Simulation summary

Within RPBE on rescaled r2SCAN geometries, cleavage along a (100) plane decorated with H interstitials in Cu (Fm-3m, #225) (3.92 H per nm² or 1 per 4 primitive cells of the plane, neutral cell, cut between atomic planes 1.79 Å apart) (remark: not checked against measurements) is found to have a relaxed work of separation (both faces together) of 2.16 J/m².